First-principles data

r2SCAN+rVV10 gives W adatom on W(110), ε_biax = −3% a shortest interatomic distance to W at the top of the lowest hopping barrier of 2.39 Å, a vertical distance above the clean surface's outermost atom at the saddle of the minimum-barrier hop of 1.91 Å, a Bader charge at the saddle point for the most favorable hop of -0.12 e and an abs(μ_spin) on the adatom (Hirshfeld, easiest-hop saddle) of 0.00 μ_B.